vacancy of oxygen at the 180-degree domain wall on (010) in polar orthorhombic (Pca21) HfO2, tetragonal order retained and polar layers in registry across the DW, defect charge +1, site (0.25, 0.25, 0.25) of the nonpolar reference cell, O site coordination 4, 1 defect/53 Å² of DW, DW propagation by intra-tetrahedral O displacement; LDA on r2SCAN+rVV10 geometries (remark: not checked against measurements; uncorrected for its images' field, which can attract the wall; may be far too low, as this method favours a form midway through the step); activation energy for the domain wall to step through the defect (easier direction): 0.039 eV; energy barrier for the DW to step through the point defect, hard direction of motion: 0.418 eV